## InGaZnO₄ (#10), substitutional F impurity at the O site neighboring a substitutional Li impurity at the Zn site, cation-ordered structure, O site coordinated by 3 In + 1 Zn (mean distance 2.12 Å), total magnetic moment 2 μB for q = +2 and 1 μB for q = +1
HISS results
remark: such values missed their lab check
vertical photoluminescence energy for electron capture at charge +2: 2.18 eV
vertical absorption energy for exciting a valence band electron to the defect at charge +2: 1.86 eV

## h-BN, substitutional C impurity at the B site neighboring a substitutional C impurity at the N site, at the measured lattice, charge -1, spin 1/2, about C2v symmetry, nucleus: B with 3 N at 1.44 to 1.46 Å, 4.35 Å from the atom with the most spin
r²SCAN on HSE06 geometries results
¹¹B quadrupolar coupling constant CQ: 3.62 MHz
atomic spin population (Voronoi partitioning): 0.015 electrons

## NiF₂ (110), reaction Ni* + 2 F* + 2 HCOOH(g) → Ni vacancy + Ni(HCOO)2(g) + 2 HF(g) at a top Ni atom (originally bonded to 5 F), 1.20 nm² supercell
r²SCAN+rVV10 results
remark: this method missed its lab check on which materials etch; another spin state is close in energy
overall reaction energy per removed atom: 4.83 eV

## (110) face of bare molybdenum, ordered monolayer of the thiol C11H25NS (R-SH → RS* + ½ H2, R = 11-aminoundecyl), molecular coverage 4.09 nm⁻², 2 per periodic cell
BEEF-vdW on rev-vdW-DF2 geometries results
remark: not checked against measurements
reaction energy per molecule relative to the uncoated surface and gas-phase molecules (negative = favorable): -2.97 eV
bare-surface work function Φ0: 4.80 eV